Simulation summary

Crystal & Space group & System & Functional & Result \\
\hline
Hf$_4$AuGeC$_2$ & P$\bar{6}$m2, hexagonal & +1.5% biaxial strain in the (0001) plane & r²SCAN & strain perpendicular to the (0001) plane -1.040 % \\
ZnGa$_2$SeTe$_3$ & C2, monoclinic & - & PET-OMAD-S (machine-learned potential) & cell volume per atom 28.1 Å3/atom \\